Computed values

TiNb2Ru3 (P-3m1), (10-10) surface, 11.4 Å film
functional: r2SCAN meta-GGA
vacuum work function: 3.88 eV

Pd2Te3 (No. 164), (10-10) surface plane, thickness t = 14.2 Å
functional: HSE06 hybrid DFT
vacuum work function: 4.91 eV

Hf3IrAl3Si2 (No. 189), (10-10) surface plane, thickness t = 11.3 Å
functional: r2SCAN meta-GGA
vacuum work function: 3.65 eV

Ni2CuIn2 (No. 156), (11-20) surface plane, thickness t = 4.2 Å
functional: r2SCAN meta-GGA
vacuum work function: 4.43 eV

CoCu2Al8 (No. 12), (001) surface plane, thickness t = 5.0 Å
functional: r2SCAN meta-GGA
vacuum work function: 4.11 eV

CuPtSb (F-43m), (110) surface, 10.7 Å film
functional: HSEsol
vacuum work function: 4.86 eV

RbO2F2 (No. 12), (010) surface plane, thickness t = 6.6 Å
functional: r2SCAN meta-GGA
remark: doubtful: the cells may differ in a second way, such as a distortion that only some of them made, so their differences needn't come from the stated change
vacuum work function: 5.98 eV

RhPt4 (No. 166), (10-11) surface plane, thickness t = 9.5 Å
functional: r2SCAN meta-GGA
vacuum work function: 5.50 eV

Sr2Pd2Ga, thin film exposing the (100) face, ca. 10 Å thick, in the ordered crystal's own setting, outermost Sr sites occupied by Ca
functional: r2SCAN meta-GGA
vacuum work function: 3.12 eV

TaSn2S4Se2, Cl substituting for S (next to 3 Sn) in a sheet, 1 in 12
functional: HSE06 hybrid DFT
vacuum work function: 5.28 eV

zirconium monotelluride, 2D sheet
functional: GGA-PBEsol
vacuum work function: 3.67 eV

PtPd2Au (No. 166), (11-20) surface plane, thickness t = 11.1 Å
functional: HSE06 hybrid DFT
vacuum work function: 4.90 eV